Compound; Space group; Case; Method; Remark; Result; lab value
tantalum niobium oxide (TaNbO₅); Cm; (010) facet, 5.8 Å film; PET-OMat-S (machine-learned potential); -; surface formation energy 0.62 J/m^2; -
ordered W₀.₅Mo₀.₅Si₂; P4/mmm; (110) facet, 6.8 Å film; optB88-vdW; -; average DOS within approximately ±0.2 eV of the Fermi level 0.604 states/eV per atom; -
GeSiN₂O; P2₁; -; LDA; -; computed smallest direct gap 3.660 eV; -
NaSbSe2; C2/m; -; PW91; -; computed E_gap 0.66 eV; NaSbSe2 (Fm-3m): band gap = 1.3 eV (298 K, approximate)
delta-cesium lead iodide; Pnma; -; HSE06@PBE; -; computed E_gap 3.11 eV; -
scandium indium aluminum nitride (Sc₂InAlN₄); Pmmm; -; GGA-PBE; -; "hole conductivity effective mass (directional harmonic mean) 0.332 m_e; Voigt–Reuss–Hill shear modulus 134.4 GPa; Hill Young's modulus E_H 327.4 GPa; Γ-point frequency of the computational cell's topmost phonon branch 637.3 cm⁻¹"; -
cadmium aluminum gallium sulfide (Cd₂Al₃GaS₈); C2; -; SevenNet-0 (machine-learned potential); -; "transverse elastic wave velocity in the polycrystal 2.499 km/s; θ_D^el 289.1 K"; -
MgO (magnesium oxide); -; (10-10)-oriented film, about 14 Å thick, with Cd for the outermost Mg; HSE06@PBE; -; CBM depth below vacuum 3.75 eV; -
HgZnSeTe; R3m; Ag on the Zn site (Ag(Zn)), 1 in 7; GGA-PBEsol; doubtful; "total spin moment m_s of the cell 0.239 μ_B; maximum site-projected spin moment 0.021 μ_B"; -
ScGe (scandium monogermanide); Cmcm; (001) facet, 5.6 Å film; PET-OMat-S (machine-learned potential); -; surface formation energy 1.20 J/m^2; -
zinc titanium antimonide (ZnTiSb₂); R3m; 2D form, 3 layers; PBE+D3(BJ); doubtful; work function 4.41 eV; -
NiAs-type nickel(II) telluride; -; -; GGA-PBEsol; -; "lattice constant a 3.972 Å; lattice parameter c 5.180 Å; density 8.741 g/cm³; average nearest-neighbor distance ⟨d_NN⟩ 2.612 Å; shortest interatomic contact 2.590 Å"; a = 3.965, c = 5.365 Å (hexagonal), density = 8.47 g/cm³ (imgreite, calculated from X-ray cell)
HfSnS₂Se₂; Pm; -; optB88-vdW; -; atomic volume 25.2 Å^3/atom; -
zinc-blende BP; F-43m; (110) surface, 6.4 Å film; HSE; -; ionisation energy 6.27 eV; -
zinc-blende InSb; F-43m; (110) surface, 13.8 Å film; LDA; -; computed E_gap 0.51 eV; bulk InSb (sphalerite, F-43m): band gap = 0.18 eV (at Γ)
CdHg2S3; P3m1; Cu substituting for Cd, 1 in 4; GGA-PBEsol; doubtful: the moment doesn't fit the electron count, so bands are partly filled on this k-mesh; computed E_gap (HOMO-LUMO) 0.000 eV; -
ilmenite-type MnNiO3; R-3; (0001) surface, 18.2 Å film; GGA-PBE; "not the ground state; doubtful"; CBM depth below vacuum 4.68 eV; -
wurtzite HgTe; P63mc; (10-10) surface, 4.0 Å film; r²SCAN+D4; -; CBM depth below vacuum 3.94 eV; HgTe (F-43m): electron affinity = 5.5 eV
zinc-blende InP; F-43m; (110) surface, 16.8 Å film; GGA-PBE; -; surface formation energy 0.60 J/m^2; surface energy = 0.86 J/m² (single crystal, (110) face, indentation bend fracture)
CuH; P63mc; neutral O interstitial, 48-atom cell; GGA-PBEsol; -; "computed largest energy gap near the Fermi level 0.687 eV; computed E_gap (HOMO-LUMO) 0.687 eV"; -
Pd (palladium); Fm-3m; (111) facet, 4.5 Å film; GGA-PBE; doubtful; average DOS within approximately ±0.2 eV of the Fermi level 2.427 states/eV per atom; -
InAlPSb; Pm; Ge substituting for Sb (next to 3 Al and 1 In), 25% Ge; LDA; -; computed E_gap (HOMO-LUMO) 0.000 eV; -
Ta2WMo2; Fmmm; (010) surface, 6.9 Å film; r²SCAN; -; average DOS within approximately ±0.2 eV of the Fermi level 0.941 states/eV per atom; -
Ta₂PbSiGe₄; P-42m; -; GGA-PBE; -; formation energy per atom 0.66 eV atom⁻¹; -
MoSeS (molybdenum sulfide selenide); Pm; 2D form, 2 layers; LDA+SOC; doubtful; CBM depth below vacuum 4.36 eV; -
SnGe₃Si₂N₈; Pm; Al on the Ge site (Al(Ge)) (site 2 of 3), 1 in 6; HSE; -; "computed largest energy gap near the Fermi level 2.905 eV; computed E_gap (HOMO-LUMO) 0.000 eV; maximum site-projected spin moment 0.249 μ_B"; -
indium aluminum selenide (In₂AlSe₃); -; 2D form; GGA-PBEsol; -; "average nearest-neighbor distance ⟨d_NN⟩ 2.527 Å; thickness excluding van der Waals radii 5.367 Å; lattice constant a 3.892 Å; unit-cell edge length b 20.28 Å; average distance between Al and its 4 nearest neighbours 2.497 Å"; -
ordered Ga₀.₅Al₀.₅N; P3m1; neutral Cu interstitial defect (Cuᵢ), under +2% of biaxial strain in the (0001) plane, 32-atom cell, from the pure elements; r²SCAN; -; formation energy E_f 6.15 eV; -
Ba3ZrHf2O9; P4/mmm; -; LDA; -; "computed largest energy gap near the Fermi level 3.318 eV; computed E_gap (HOMO-LUMO) 3.318 eV"; -
Ru-Ir-Co compound RuIrCo; P3m1; (11-20) facet, 6.6 Å film; GGA-PBE; -; "average DOS within approximately ±0.2 eV of the Fermi level 1.313 states/eV per atom; spin polarisation near the Fermi level -7.62 %; maximum site-projected spin moment 1.522 μ_B"; -
tantalum molybdenum nitride (TaMoN₂); P6₃/mmc; -; GGA-PBE; -; "elastic tensor component C33 773.9 GPa; elastic tensor component C44 255.7 GPa; polycrystalline Poisson's ratio ν (Hill average) 0.214; polycrystalline longitudinal sound velocity 7.404 km/s; transverse elastic wave velocity in the polycrystal 4.467 km/s; θ_D^el 670.6 K"; -
In₆As₅Sb; Cm; (010) facet, 19.6 Å film; GGA-PBEsol; -; surface formation energy 0.57 J/m^2; -